Computed values

Compound	System	Theory	Remark	Result
(001) face of bare monoclinic WO3	ordered monolayer of the thiol C11H22S (R-SH → RS* + H*, R = undec-10-enyl, H* on a surface anion), areal density 1.84 nm⁻², 1-molecule supercell	BEEF-vdW on rev-vdW-DF2 geometries	this kind of calculation missed its lab check; such changes were mostly too negative; protons moved, so the layer isn't quite the equation's product	vacuum level shift ΔE_vac on coating, excluding band bending -1.14 eV
low-density a-InGaZnO4 (ρ = 5.53 g/cm³)	O atom (bonded to 1 Ga and 2 Zn; 3.66 Å from the defect) at an O vacancy (charge +2; the missing O was bonded to 1 In and 2 Ga; nearest metals In at 2.1 Å, Ga at 2.6 Å, Ga at 2.6 Å, In at 3.3 Å and Zn at 3.4 Å)	DFT-r2SCAN	not checked against measurements; a learned potential made the glass; without the cell's charged background, about 0.2 eV higher per unit of positive charge; with the core hole its sign may differ	O 1s BE shift (initial state only) vs. mean O BE of the defect-free film -0.21 eV; defect-induced initial-state shift in the O 1s binding energy of the same atom -0.04 eV
(OH + H)/Si0.5Ge0.5(100) (one Si–OH and one Ge–H per dimer, alternate sides of the row)	etch step (*Ge)(*GeH)(*Si)Si(OH) + H2O(g) → (*Ge)(*GeH)Si(OH)2 + *SiH (H2O breaking the Si-Si back bond), initial coordination shell of Si: O at 1.66 Å, Si at 2.36 Å, two Ge at 2.40 and 2.47 Å, rupture of the 2.36 Å bond, supercell area 1.22 nm²	rev-vdW-DF2//r2SCAN+rVV10	r2SCAN+rVV10 missed its lab check on barriers; one random arrangement of the alloy	activation energy from the adsorbed state 1.64 eV; ΔETS vs. isolated reactants 0.99 eV; back-reaction barrier 1.53 eV
nitrogen-on-oxygen substitutional defect in amorphous indium-gallium-zinc oxide (In:Ga:Zn molar ratio of 3:1:2)	nearest neighbors of the original O atom: Ga (1.85 Å), Zn (2.02 Å), Zn (2.05 Å), In (2.11 Å), EF = EC, vs. ½N2 and ½O2	DFT-HSE06	a learned potential made the glass; not checked against measurements, and a related check on crystals missed; one site in one model; includes a lasting rearrangement of the glass	formation energy of the defect in the +1 charge state 5.03 eV
Ni-site Al at the commensurate NiAl(110)/3C-SiC(111) heterointerface, Si-terminated on the SiC side	10:14 surface-cell coincidence at 10.9° rotation, SiC strained by 1.4% and -0.6%, one antisite atom per 1.16 nm²	DFT-PBEsol	the same calculation in r2SCAN missed its lab check; an idealized interface, with no sites tried inside the SiC; a lower, rearranged form isn't counted; a lower, rearranged form on a fracture surface isn't counted; includes a transfer of charge that parted faces wouldn't have	Rice–Wang change in the work of separation per antisite atom on the SiC fracture surface (negative if embrittling) -0.69 eV
the gas-phase dissociative electron attachment e⁻ + CO(OH)2 → HOCO⁻ + OH	parent molecule: carbonic acid	r2SCAN-D4//ωB97X-D3(BJ)	not checked against measurements	reaction threshold energy from thermochemistry at 0 K 3.37 eV
Σ13 (31-40)[0001] symmetric tilt grain boundary in hcp Ti	-	DFT-PBEsol	the same calculation in r2SCAN missed its lab check; a lower structure may exist; the boundary is a wide layer; the boundary was relaxed in a higher electronic state	EGB 0.528 J m⁻²
H-terminated InP(001)-(2×2)	reaction AsH3(g) + H* → AsH2* + H2(g) (exchange with a surface group; the molecule's H atom bonds to the surface group's H atom, and the rest of the molecule stays on the surface) at a surface P atom, one H per dimer, 1.39 nm² cell	transition-state theory on rev-vdW-DF2//r2SCAN+rVV10	not checked against measurements	log₁₀ of the rate of crossing the barrier from the gas, per free site, in s⁻¹, at p = 1 Torr and T = 400 °C -5.3; log₁₀ of the rate of crossing the barrier from the gas, per free site, in s⁻¹, at p = 1 Torr and T = 550 °C -3.8; log₁₀ of the rate of crossing the barrier from the gas, per free site, in s⁻¹, at p = 1 Torr and T = 700 °C -2.8; lg(k/s⁻¹), adsorbed state → TS, at 400 °C 2.2; lg(k/s⁻¹), adsorbed state → TS, at 550 °C 3.8; lg(k/s⁻¹), adsorbed state → TS, at 700 °C 5.0